Computed values

Crystal  Space group  Method  ΔEf [eV/atom]  observed
Ti8Nb3SbO26  P2/m  r2SCAN meta-GGA  -3.00  -
Ni₃Zr₂Si  P6₃/mmc  r2SCAN meta-GGA  -0.64  -
HgMg₃B₆O₁₃  Cmm2  r2SCAN meta-GGA  -2.52  -
GaNaGeO₄  Pna2₁  r2SCAN meta-GGA  -1.99  -
In2TiO5  Pnma  r²SCAN+rVV10  -2.46  -
AlGa₂Co  Cmcm  r2SCAN meta-GGA  -0.18  -
BiYSr₄Se₄  I4/m  r²SCANh  -2.11  -
Zn₈Mg₃₀Li₂O₃₉  P4/mmm  r2SCAN meta-GGA  -2.63  -
Na3TlCl4  Pm-3m  r²SCAN+rVV10  -1.82  -
Au₂Zr₂HfN₂  R-3m  r2SCAN meta-GGA  -1.22  -
SnKBr₃  Pnma  HSE06 hybrid DFT  -1.26  -
Zr6Ge2Si9P  P-1  r2SCAN meta-GGA  -0.66  -
Ba3PS  P3m1  r²SCAN+rVV10  -1.54  -
Sc₂ZnO₄ spinel  -  HSE06 hybrid DFT  -3.08  -
GaTi₄Ge  P-6  revTPSS  -0.58  -
Hf₂Ca₃O₇  Cmc2₁  HSEsol  -3.46  -
HfTl₂O₃  F-43m  r2SCAN meta-GGA  -2.08  -
PdCa₂CsSbO₆  C2/c  r²SCAN+rVV10  -2.07  -
Ti₂₄Ge₅N₂₁  P3m1  r2SCAN meta-GGA  -1.69  -
BiSc2TaO8  Imm2  r²SCAN+rVV10  -2.84  -
VCa₆O₈  Fm-3m  r²SCAN+U  -3.15  -
Zr₁₆Li₃₁N₃₁  Cm  r2SCAN meta-GGA  -1.27  -
FeCaSr₂Si₄O₁₂  C2  r2SCAN meta-GGA  -3.01  -
AlGa₇Ca₄O₁₆  Pm  r2SCAN meta-GGA  -2.56  -
NiMo₃Ge₃Si  R3  r2SCAN meta-GGA  -0.12  -
NbGe₂  P6₂22  r2SCAN meta-GGA  -0.33  formation enthalpy = -87.1 kJ/mol (hexagonal, 298 K, derived from disproportionation temperature and thermodynamic data)
WMoS4  Amm2  rev-vdW-DF2  -0.93  -
InLiGeSe₄  I-4  r²SCAN+rVV10  -0.71  -
Tb₁₈Pb₈I₁₈Cl  P-3m1  r²SCAN+rVV10  -1.29  -
Zn₇Ni₈MnC₃₂N₃₂  P-42m  r2SCAN meta-GGA  0.16  -
Zn₃₂SiTe₃₁  P-4m2  r2SCAN meta-GGA  -0.51  -
Nb3B2  P4/mbm  MS2  -0.65  -